Computed values

Formula, Symmetry, Functional, Result
Ga6Ti10N, P-31m, DFT (r2SCAN), mean Bader basin volume V_Bader of Ti 11.7 Å^3; mean Bader basin volume V_Bader of Ga 22.1 Å^3; mean Bader basin volume V_Bader of N 12.2 Å^3
Na2KBO3, Pmmn, DFT (r2SCAN), mean Bader basin volume V_Bader of K 19.8 Å^3; mean Bader basin volume V_Bader of Na 8.2 Å^3; mean Bader basin volume V_Bader of B 1.7 Å^3; mean Bader basin volume V_Bader of O 18.2 Å^3
PtLa8As3Te4, R-3m, r2SCAN+rVV10, mean Bader basin volume V_Bader of La 23.7 Å^3; mean Bader basin volume V_Bader of Pt 37.0 Å^3; mean Bader basin volume V_Bader of As 35.8 Å^3; mean Bader basin volume V_Bader of Te 42.6 Å^3
ordered Ba0.2Ca0.8, I4/m, DFT (r2SCAN), mean Bader basin volume V_Bader of Ba 44.1 Å^3; mean Bader basin volume V_Bader of Ca 48.0 Å^3
Pd2IrMg3, Cmmm, DFT (r2SCAN), mean Bader basin volume V_Bader of Mg 5.2 Å^3; mean Bader basin volume V_Bader of Ir 27.6 Å^3; mean Bader basin volume V_Bader of Pd 24.2 Å^3
BaSr6Mg2, C2/m, DFT (r2SCAN), mean Bader basin volume V_Bader of Ba 42.8 Å^3; mean Bader basin volume V_Bader of Sr 43.2 Å^3; mean Bader basin volume V_Bader of Mg 70.8 Å^3
ZnAuSr3, Pmmn, DFT (r2SCAN), mean Bader basin volume V_Bader of Sr 28.1 Å^3; mean Bader basin volume V_Bader of Au 50.4 Å^3; mean Bader basin volume V_Bader of Zn 46.6 Å^3
K2CaZr(C2O4)4·8H2O, I-4, r2SCAN+rVV10, mean Bader basin volume V_Bader of K 19.6 Å^3; mean Bader basin volume V_Bader of Ca 11.4 Å^3; mean Bader basin volume V_Bader of Zr 9.8 Å^3; mean Bader basin volume V_Bader of H 2.1 Å^3; mean Bader basin volume V_Bader of C 5.4 Å^3; mean Bader basin volume V_Bader of O 17.3 Å^3
MnCr2V, I4/mmm, DFT (r2SCAN), mean Bader basin volume V_Bader of V 11.7 Å^3; mean Bader basin volume V_Bader of Cr 13.4 Å^3; mean Bader basin volume V_Bader of Mn 14.4 Å^3
Ba2PtZn, Amm2, DFT (r2SCAN), mean Bader basin volume V_Bader of Ba 32.7 Å^3; mean Bader basin volume V_Bader of Pt 38.0 Å^3; mean Bader basin volume V_Bader of Zn 28.3 Å^3
HgGe2Br4, Cm, r2SCAN+rVV10, mean Bader basin volume V_Bader of Hg 28.5 Å^3; mean Bader basin volume V_Bader of Ge 23.3 Å^3; mean Bader basin volume V_Bader of Br 36.3 Å^3
Zn2Au3Ca3, Cmcm, DFT (r2SCAN), mean Bader basin volume V_Bader of Ca 14.7 Å^3; mean Bader basin volume V_Bader of Au 32.6 Å^3; mean Bader basin volume V_Bader of Zn 18.8 Å^3
Sn2AuCuSc2, Pm, DFT (r2SCAN), mean Bader basin volume V_Bader of Sc 12.0 Å^3; mean Bader basin volume V_Bader of Cu 19.2 Å^3; mean Bader basin volume V_Bader of Au 28.2 Å^3; mean Bader basin volume V_Bader of Sn 28.0 Å^3
Mo2AcO7F, P2/c, DFT (r2SCAN), mean Bader basin volume V_Bader of Ac 22.5 Å^3; mean Bader basin volume V_Bader of Mo 9.9 Å^3; mean Bader basin volume V_Bader of O 17.0 Å^3; mean Bader basin volume V_Bader of F 19.2 Å^3
FeMgLa2Ca, P4/mmm, DFT (r2SCAN), mean Bader basin volume V_Bader of Ca 23.2 Å^3; mean Bader basin volume V_Bader of La 33.9 Å^3; mean Bader basin volume V_Bader of Mg 19.6 Å^3; mean Bader basin volume V_Bader of Fe 42.5 Å^3
Mg2P2Se6, R-3, r2SCAN+rVV10, mean Bader basin volume V_Bader of Mg 6.1 Å^3; mean Bader basin volume V_Bader of P 14.8 Å^3; mean Bader basin volume V_Bader of Se 32.8 Å^3
CsSb4O6Br, P6/mmm, r2SCAN+rVV10, mean Bader basin volume V_Bader of Cs 36.7 Å^3; mean Bader basin volume V_Bader of Sb 22.2 Å^3; mean Bader basin volume V_Bader of O 17.5 Å^3; mean Bader basin volume V_Bader of Br 41.7 Å^3
Ba3YScS6, R-3c, r2SCAN+rVV10, mean Bader basin volume V_Bader of Ba 26.3 Å^3; mean Bader basin volume V_Bader of Y 15.4 Å^3; mean Bader basin volume V_Bader of Sc 9.9 Å^3; mean Bader basin volume V_Bader of S 30.9 Å^3
chromium trioxide, P2_1/c, r2SCAN+rVV10, mean Bader basin volume V_Bader of Cr 7.4 Å^3; mean Bader basin volume V_Bader of O 16.6 Å^3
RhYO3, C2/c, DFT (r2SCAN), mean Bader basin volume V_Bader of Y 12.4 Å^3; mean Bader basin volume V_Bader of Rh 11.8 Å^3; mean Bader basin volume V_Bader of O 11.4 Å^3
ordered Cs1.5K0.5TlBr3, C2/m, r2SCAN+rVV10, mean Bader basin volume V_Bader of Cs 40.1 Å^3; mean Bader basin volume V_Bader of K 22.6 Å^3; mean Bader basin volume V_Bader of Tl 34.3 Å^3; mean Bader basin volume V_Bader of Br 45.2 Å^3
Pd2Ni7Y3, R-3m, DFT (r2SCAN), mean Bader basin volume V_Bader of Y 14.4 Å^3; mean Bader basin volume V_Bader of Ni 14.5 Å^3; mean Bader basin volume V_Bader of Pd 17.5 Å^3
InMgAg2S4, I-4, DFT (r2SCAN), mean Bader basin volume V_Bader of Ag 21.8 Å^3; mean Bader basin volume V_Bader of Mg 6.4 Å^3; mean Bader basin volume V_Bader of In 18.9 Å^3; mean Bader basin volume V_Bader of S 30.1 Å^3
RbCrO3Cl, P21/c, DFT (r2SCAN), mean Bader basin volume V_Bader of Rb 25.9 Å^3; mean Bader basin volume V_Bader of Cr 7.8 Å^3; mean Bader basin volume V_Bader of Cl 34.3 Å^3; mean Bader basin volume V_Bader of O 18.1 Å^3
Ag2NaCl5, Cmcm, r2SCAN+rVV10, mean Bader basin volume V_Bader of Na 9.6 Å^3; mean Bader basin volume V_Bader of Ag 16.9 Å^3; mean Bader basin volume V_Bader of Cl 29.4 Å^3
palladium selenite, C2/m, r2SCAN+rVV10, mean Bader basin volume V_Bader of Pd 17.6 Å^3; mean Bader basin volume V_Bader of Se 15.4 Å^3; mean Bader basin volume V_Bader of O 13.2 Å^3
CoZr2P, P2_1/m, DFT (r2SCAN), mean Bader basin volume V_Bader of Zr 14.5 Å^3; mean Bader basin volume V_Bader of Co 17.6 Å^3; mean Bader basin volume V_Bader of P 20.2 Å^3
Zn2MnP2O8, P-1, r2SCAN+U, mean Bader basin volume V_Bader of Zn 9.7 Å^3; mean Bader basin volume V_Bader of Mn 11.8 Å^3; mean Bader basin volume V_Bader of P 2.7 Å^3; mean Bader basin volume V_Bader of O 14.0 Å^3
nickel germanide, C2/m, DFT (r2SCAN), mean Bader basin volume V_Bader of Ni 11.5 Å^3; mean Bader basin volume V_Bader of Ge 15.1 Å^3
IrNi2, I4/mmm, DFT (r2SCAN), mean Bader basin volume V_Bader of Ni 10.4 Å^3; mean Bader basin volume V_Bader of Ir 15.2 Å^3
MgPb2Cs3F9, P-3m1, DFT (r2SCAN), mean Bader basin volume V_Bader of Cs 33.4 Å^3; mean Bader basin volume V_Bader of Pb 20.4 Å^3; mean Bader basin volume V_Bader of Mg 4.6 Å^3; mean Bader basin volume V_Bader of F 15.8 Å^3
Sr3Sn2S7, Pbam, DFT (r2SCAN), mean Bader basin volume V_Bader of Sr 18.7 Å^3; mean Bader basin volume V_Bader of Sn 17.0 Å^3; mean Bader basin volume V_Bader of S 29.6 Å^3